cubic strontium titanate, -1.6% strain applied along the [111] axis | rigid-ion Morse (force field) | energy relative to the unstrained cell: 2.973 meV/atom | uniaxial stress, positive in tension: -4.945 GPa
rock-salt silver iodide, (001) in-plane biaxial strain of -0.8% | PET-OMAD-S+D3(BJ) (machine-learned potential) | energy relative to the unstrained cell: 1.076 meV/atom | mean in-plane stress, positive in tension: -0.859 GPa
ordered Sn0.1Si0.4Ge0.5 in R3m, rhombohedral, (10-10) in-plane biaxial strain of -0.5% | PET-OMat-S (machine-learned potential) | energy relative to the unstrained cell: 0.534 meV/atom | mean in-plane stress, positive in tension: -0.739 GPa
Na4MgAu intermetallic in I422, tetragonal, (110) in-plane biaxial strain of -1.5% | MACE-MPA-0 (machine-learned potential) | energy relative to the unstrained cell: 1.614 meV/atom | mean in-plane stress, positive in tension: -0.610 GPa
cubic CsPbBr3 in Pm-3m, -1% uniaxial strain along [110] | CHGNet 0.3.0 (machine-learned potential) | energy relative to the unstrained cell: 0.082 meV/atom | uniaxial stress, positive in tension: -0.056 GPa
Ca6N2SbAs in Fm-3m, cubic, (110) in-plane biaxial strain of +2.4% | PET-OMat-S (machine-learned potential) | energy relative to the unstrained cell: 10.81 meV/atom | mean in-plane stress, positive in tension: 3.054 GPa
rock-salt sodium fluoride in Fm-3m, cubic, (111) in-plane biaxial strain of +1.5% | DFT-LDA | energy relative to the unstrained cell: 1.474 meV/atom | mean in-plane stress, positive in tension: 1.371 GPa
ordered W0.5Mo0.5Se2, nanosheet, +1.5% uniaxial strain along the shortest lattice vector | Stillinger-Weber (force field) | energy relative to the unstrained cell: 2.454 meV/atom | uniaxial stress, positive in tension: 1.665 N/m
alpha-cristobalite silica in P4_12_12, tetragonal, (100) in-plane biaxial strain of +1% | PW91 | energy relative to the unstrained cell: 0.527 meV/atom | mean in-plane stress, positive in tension: 0.543 GPa
GeScSbTe4 in I-4m2, tetragonal, -0.75% strain applied along the [001] axis | DFT (PBE) | energy relative to the unstrained cell: 0.511 meV/atom | uniaxial stress, positive in tension: -0.701 GPa
MnO in R-3m, -0.5% biaxial strain in the (0001) plane | rigid-ion Morse (force field) (remark: doubtful) | energy relative to the unstrained cell: 0.437 meV/atom | mean in-plane stress, positive in tension: -1.290 GPa
AlAsS2Se2 in P-4, tetragonal, -1% strain applied along the [110] axis | PBE+D3(BJ) | energy relative to the unstrained cell: 0.068 meV/atom | uniaxial stress, positive in tension: -0.083 GPa
ordered HgS0.5Te0.5 in P-4m2, tetragonal, +1.5% strain applied along the [001] axis | PET-OMAD-S+D3(BJ) (machine-learned potential) | energy relative to the unstrained cell: 0.584 meV/atom | uniaxial stress, positive in tension: 0.411 GPa
ordered CdSe0.5Te0.5 in R3m, rhombohedral, (0001) in-plane biaxial strain of +2% | PET-MAD-S 1.6+D3(BJ) (machine-learned potential) | energy relative to the unstrained cell: 5.103 meV/atom | mean in-plane stress, positive in tension: 1.307 GPa
Hg2Zn5S6Te in R3m, rhombohedral, (0001) in-plane biaxial strain of -2% | r²SCAN+D3(BJ) | energy relative to the unstrained cell: 6.813 meV/atom | mean in-plane stress, positive in tension: -2.401 GPa
calcium fluoride in Fm-3m, cubic, +1.5% uniaxial deformation along [110], cell otherwise fixed | DFT (PBE) | energy relative to the unstrained cell: 1.252 meV/atom | uniaxial stress, positive in tension: 1.870 GPa